Computed values

## orthorhombic Ca₆In₅Sn (Cmmm)
DFT (r2SCAN) results
ε″ (interband, 3 eV): 8.8
ε″ (interband, 5 eV): 5.3

## tetragonal SrMg₂Au₄ (I4/mmm)
DFT (r2SCAN) results
formation energy from the elements: -0.67 eV per atom

## orthorhombic NiRh₆Pt₅ (Immm)
DFT (r2SCAN) results
shortest Rh–Pt bond length: 2.65 Å
shortest Ni–Pt bond length: 2.68 Å
shortest Ni–Rh bond length: 2.69 Å
smallest platinum–platinum separation d_min: 2.70 Å

## tetragonal Sr₄AgAu (P4/mmm)
DFT (r2SCAN) results
Sr-site V_zz: -0.98 ×10²¹ V/m²
Sr-site field-gradient asymmetry parameter: 0.50
abs(C_Q) for Sr: 7.21 MHz
highest-frequency Sr NQR line: 1.18 MHz

## LaScP (I4/mmm)
DFT (r2SCAN) results
K_0: 71 GPa

## hexagonal CeCo₃B₂ (P6/mmm)
DFT (r2SCAN) results
magnetization M: 0.00 Bohr magnetons per atom

## CrFe4Pd (F-43m)
DFT (r2SCAN) results
reflectance at 450 nm: 60 %
reflectance at 550 nm: 54 %
reflectance at 633 nm: 57 %
reflectance at 650 nm: 58 %

## monoclinic Yb₅Pt₂ (C2/c)
DFT (r2SCAN) results
electronic DOS at the Fermi energy: 0.87 per eV per atom